Simulation summary

Formula & Method & Remark & Rate per path of the adatom exchange mechanism with a surface-layer atom at 25 °C [s⁻¹] & Rate per path of the adatom exchange mechanism with a surface-layer atom at 100 °C [s⁻¹] & Rate per path of the adatom exchange mechanism with a surface-layer atom at 250 °C [s⁻¹] & Rate per path of the adatom exchange mechanism with a surface-layer atom at 400 °C [s⁻¹] \\
\hline
single Ru adatom on the Cu(100) surface whose outermost layer is one-quarter Zn & transition-state theory on PBEsol with r2SCAN+rVV10's prefactor & not checked against measurements; the added element's arrangement is assumed; the prefactor is assumed, and may be tenfold off & 310 & 33000 & 6.8e+06 & 1.3e+08 \\